SCAN run on cadmium sulphide (I-4m2), cell parameters taken from MnS finished: computed band gap = 1.77 eV; vs experiment: unstrained CdS (hexagonal (greenockite)): band gap 2.42 eV (direct)